Compound	Case	Functional	Minimum bond length at Si in the minimum-energy configuration at the domain wall [Å]	Bader charge of Si at its most stable site at the domain wall [e]	Distance from Si to its nearest bonded neighbour in the preferred domain [Å]	Si Bader charge in the more stable domain [e]
Si_Hf at the 180° domain wall on (010) in polar orthorhombic Hf₀.₅Zr₀.₅O₂ (space group Pca2_1)	Pbca-like wall with tetragonal mode reversed and polar layers in registry, layered cation order along c, q = 0, defect at (0, 0, 0) in the nonpolar parent cell, one defect per 53 Å² of wall	r2SCAN+rVV10	1.68	3.27	1.68	3.27
Si on the Al site at the 180° domain boundary on the (213̄0) plane in wurtzite AlN	IDB*-type domain wall, kink period 2½ cells, stepping by propagation of existing kinks, biaxially strained +2% normal to the polar direction, charge +1, one defect for every 82 Å² of wall	r2SCAN+rVV10	1.78	3.15	1.78	3.14